Crystal & Symmetry & Method & Bulk elastic modulus [GPa] \\
\hline
HfPtS$_8$Sn$_2$ & C2/m, #12 & PET-OMAD-S (machine-learned potential) & 38 \\
Hf$_3$Se$_6$SnTe$_2$ & P2/m, #10 & rVV10 & 31 \\
Ta2NbSiC4 & P3m1 & MACE-MPA-0 (machine-learned potential) & 163 \\
Po3Se4S2 & P1 & PET-MAD-S 1.6+D3(BJ) (machine-learned potential) & 23 \\
YRuO3 & Pnma & r²SCAN & 203 \\
Mg2Be2SSe3 & P3m1 & PBEsol & 62 \\
RhIr4Al5 & P4/mmm & PBEsol & 240 \\
AuIn$_4$Pd & P4/mmm, #123 & PBEsol & 82 \\
CaILiTe & R3m, #160 & PET-OMat-S+D3(BJ) (machine-learned potential) & 17 \\
Sc3RhNi2 & P4/mmm & PBEsol & 129 \\
Cl$_2$HfS$_2$ & P$\bar{1}$, #2 & PET-MAD-S 1.6+D3(BJ) (machine-learned potential) & 25 \\
N$_4$O$_2$Ti$_3$Zr & Cm, #8 & MACE-MPA-0 (machine-learned potential) & 138 \\
C$_2$Pd & Pa$\bar{3}$, #205 & PBEsol & 213 \\
SrZrPt2 & P4/mmm & PET-OMat-S (machine-learned potential) & 85 \\
AuBCa$_2$ & R3m, #160 & PBEsol & 29 \\
AlB$_2$P$_2$Sb & P3m1, #156 & BEEF-vdW & 100 \\
MgAg2Sn & P4/mmm & HSE06 & 70 \\
AgCu$_5$Pt$_4$ & Pmmm, #47 & PBEsol & 200 \\
As$_3$B$_3$InSb & Pm, #6 & MACE-MPA-0 (machine-learned potential) & 83 \\
IrMo$_2$Si$_3$ & P4/mmm, #123 & PET-OMat-S (machine-learned potential) & 215 \\
Cd$_3$Te$_4$Zn & R3m, #160 & Stillinger-Weber (force field) & 46 \\
InB3N4 & Pm & HSE06 & 233 \\
AsCdSb & P3m1, #156 & PBEsol & 54 \\
Cd5MgS4Se2 & Pmm2 & PBEsol & 57 \\